Calculated properties

| Compound | Symmetry | System | Theory | Result |
|---|---|---|---|---|
| MnFe5 | P2/m | +0.5% biaxial strain in the (010) plane | MEAM (force field) | volume 11.9 Å³/atom |
| CNSc2 | #166 | - | RPBE | density of states within about 0.2 eV of the Fermi level 0.512 states/eV per atom; mean Fermi velocity 4.061 10⁵ m/s |
| InN6Sc5 | #65 | -1% (100) biaxial strain | r²SCAN | longest distance from In to its first shell of neighbours 2.315 Å; strain normal to the (100) plane 0.642 % |
| SrZrSe3 | P63/mmc | at 1.5 GPa | PET-OMat-S (machine-learned potential) | volume 26.8 Å³/atom |